Simulation summary

formula; method; remark; result
F-43m TiCoSb(110) on P3121 B2O3(01-11); r2SCAN+rVV10 with HSE06 band edges; -; "valence offset (film less substrate) 4.21 eV; conduction offset (film less substrate) -2.91 eV"
P21/m V2O5(001) on I-42d ZnSnSb2(101); r2SCAN+rVV10 with HSE06 band edges; -; "valence offset (film less substrate) -2.71 eV; conduction offset (film less substrate) -0.235 eV"
hexagonal VB2(10-11) contact on hexagonal Si3N4(10-10); r2SCAN+rVV10 with HSE06 band edges; this method failed a lab check: a barrier's change between two metals on one substrate; "electron barrier 3.11 eV; hole barrier 2.68 eV"
GaAs0.4375Sb0.5625/In0.6875Ga0.3125As heterojunction, coherently strained to (110)-oriented InP; HSE06 with spin–orbit coupling; -; "electron barrier from the first layer into the second -0.566 eV; hole barrier from the first layer into the second 0.372 eV; theoretical first layer's gap 0.695 eV; theoretical second layer's gap 0.500 eV"
Si0.25Ge0.75/Si heterojunction, coherently strained to (001)-oriented Ge; HSE06 with spin–orbit coupling; -; "electron barrier from the first layer into the second -0.690 eV; hole barrier from the first layer into the second 0.371 eV; theoretical first layer's gap 0.788 eV; theoretical second layer's gap 0.469 eV"
film of Lu on AlP(110); r2SCAN meta-GGA; -; interface energy -1.59 J/m²
α-Ga(001)/monoclinic HfSe3(001) stack; r2SCAN+rVV10; -; "shortest distance across 2.63 Å; interface dipole -0.858 eV"
hexagonal MoS2(0001)/rock-salt LiI(111) stack; r2SCAN+rVV10; -; "work of separation 0.301 J/m²; shortest distance across 2.66 Å; interface dipole -0.0901 eV"
polar orthorhombic hafnia-structured HfO2(210) covered by W(110); r2SCAN+rVV10; -; spacing 1.43 Å
monoclinic HfTe3(001)/cubic LaSe(100) stack; r2SCAN+rVV10; -; "work of separation 1.18 J/m²; shortest distance across 3.19 Å; contact potential 2.73 eV"
Fm-3m BaO(100) on F-43m ZnTe(110), fit 2; r2SCAN+rVV10 with HSE06 band edges; -; "valence offset (film less substrate) -0.0507 eV; conduction offset (film less substrate) 1.14 eV"
cubic AlP(110)/orthorhombic PbO(100) stack; r2SCAN+rVV10; -; "work of separation 0.290 J/m²; shortest distance across 3.45 Å; interface dipole 0.272 eV"
fcc Au(110) contact on orthorhombic Pb3O4(100); r2SCAN+rVV10 with HSE06 band edges; this method failed a lab check: a barrier's change between two metals on one substrate; "electron barrier 0.123 eV; hole barrier 1.62 eV"
TiSi2(010) (Cmcm)/rhombohedral CdCN2(01-12) stack; r2SCAN+rVV10; this method failed a lab check: work of separation; work of separation 1.53 J/m²
fcc Pd(111)/orthorhombic ScAlO3(110) stack, lattice match 3; r2SCAN+rVV10; this method failed a lab check: work of separation; work of separation 1.20 J/m²
orthorhombic LaGaO3(001)/cubic SnTe(110) stack; r2SCAN+rVV10; -; "work of separation 0.614 J/m²; shortest distance across 2.19 Å; interface dipole -0.245 eV"
R-3 MgTiO3(10-14) on R3m GeTe(11-20); r2SCAN+rVV10 with HSE06 band edges; -; "valence offset (film less substrate) -3.77 eV; conduction offset (film less substrate) 0.787 eV"
fcc Ag(100)/trigonal Nd2O2Se(01-11) stack, lattice match 2; r2SCAN+rVV10; this method failed a lab check: work of separation; work of separation 0.860 J/m²
tetragonal LaCuOSe(100)/monoclinic Ga2O3(100) stack; r2SCAN+rVV10 with HSE06 band edges; -; "valence offset (film less substrate) 2.93 eV; conduction offset (film less substrate) 1.38 eV"
cubic LaCd(100)/cubic TiN(100) stack, lattice match 2; r2SCAN+rVV10; -; "work of separation 1.51 J/m²; shortest distance across 2.52 Å; contact potential -0.0144 eV"
spinel MgSc2S4(110)/cubic MgS(100) stack; r2SCAN+rVV10; -; "work of separation 0.483 J/m²; shortest distance across 2.55 Å; interface dipole 0.261 eV"
Ta0.7La0.3O1.89N0.21/4H-SiC gate stack; dielectric-dependent PBE0; a learned potential made the glass; theoretical insulator gap 4.98 eV
monoclinic BiVO4(010)/orthorhombic CaSO4(010) stack; r2SCAN+rVV10; -; "work of separation 0.656 J/m²; shortest distance across 2.51 Å; interface dipole 0.0669 eV"
hexagonal NbN(10-10)/tetragonal CdSnP2(100) stack; r2SCAN+rVV10; -; "shortest distance across 1.73 Å; interface dipole 0.705 eV"